Simulation summary

r2SCAN+rVV10 predicts that MoPtSe2Te2 [Cm] has a mean distance from the Mo site to its 8 nearest neighbours of 2.745 Å.